Simulation summary

* Pt6Y5 (Cmmm): DFT-r2SCAN bulk resistivity times mean free path along the axis where the product is largest 27.7 ×10⁻¹⁶ Ω m²
* rutile NbO2 (P42/mnm): DFT-r2SCAN O quadrupolar coupling magnitude 0.814 MHz, maximum oxygen nuclear quadrupole resonance (NQR) frequency 0.224 MHz
* PdSeO3 (P21/m): r²SCAN+rVV10 shifted to the HSE06 gap zero-frequency electronic refractive index 2.12, optical dielectric constant 4.51, refractive index at 589 nm 2.21, optical birefringence (λ → ∞) 0.211, optical anisotropy Δn (589 nm) 0.262, V_d 16
* Zn5AuCa2 (Cmcm): DFT-r2SCAN hyperbolic bandwidth 0.00 eV, mean imaginary dielectric constant ε₂ due to interband transitions at wavelengths of 800 to 2500 nm 54
* Sn3MgCa2Te6 (C2/m): r²SCAN+rVV10 cell volume per atom 31.4 Å3/atom
* La6N3SeS2 (C2/m): DFT-r2SCAN B_0 100 GPa
* Ba4Mn3O10B (Amm2): r²SCAN+U Pugh's ratio B/G 1.98, longitudinal elastic wave velocity (v_l) 5.82 km s⁻¹, speed of sound (transverse waves) 3.20 km s⁻¹, average speed of sound 3.57 km s⁻¹, Debye temperature T_D 440 K, glass limit of κ_lat 1.2 W/m·K
* TaPu3Li3S8 (R-3m): DFT-r2SCAN Pu 6d partial density of states at the Fermi level per eV per Pu atom 0.21, Pu 5f partial density of states at the Fermi level per eV per Pu atom 1.54, Ta 5d partial density of states at the Fermi level per eV per Ta atom 1.16, S 3p partial density of states at the Fermi level per eV per S atom 0.058